tetragonal Na-Hg compound Na3Hg (space group I4/mmm, No. 139), Lu_Na (next to 4 Hg and 4 Na), 1 in every 24 substituted / DFT (PBEsol) (remark: doubtful) / substitutional energy: 0.37 eV
tetragonal LiFeP (lithium iron phosphide) (space group P4/nmm, No. 129), Se_P, 1 in every 8 substituted / r²SCAN+SOC (remark: doubtful: it includes the strain energy of another functional's geometry) / substitutional energy: 0.45 eV
rhombohedral AgSnSe2 (silver tin selenide) (space group R-3m, No. 166), Sb_Sn, 1 in every 7 substituted / PET-OMat-S (machine-learned potential) / substitutional energy: 0.44 eV
monoclinic Li6Cl5Br (space group P2/m, No. 10), Te_Cl (site 2 of 3), 1 in every 10 substituted / DFT (PBEsol) / substitutional energy: 4.03 eV
tetragonal Ti-Cu-Ga compound TiCu6Ga (space group P4/mmm, No. 123), Li_Ga, 1 in every 4 substituted / DFT (PBE) / substitutional energy: 0.27 eV
orthorhombic ordered In0.5Ga0.25Al0.25As (space group Pmm2, No. 25), Sn_Ga, 1 in every 4 substituted / TPSS (remark: doubtful: it includes the strain energy of another functional's geometry) / substitutional energy: 1.09 eV
tetragonal InB2P2As (space group I-4m2, No. 119), C_P, 1 in every 10 substituted / PET-OMat-S (machine-learned potential) / substitutional energy: 1.33 eV
B1 PbS, Se_S, 1 in every 16 substituted / DFT (r2SCAN) / substitutional energy: 0.08 eV